Simulation summary

Task: estimate the r2SCAN + T-matrix and Boltzmann transport result for Mg on Si's site in 3C-SiC (F-43m) (charge -2, no free-carrier scattering, 1e20 defects/cm³) (remark: this method missed its lab check on dopants that give free carriers; the defect's scattering is probably a little low; may not be converged in the phonon mesh).
Answer: κ_ph at T = 200 K 568 W m-1 K-1, κ_ph at T = 400 K 247 W m-1 K-1 and κ_ph at T = 600 K 162 W m-1 K-1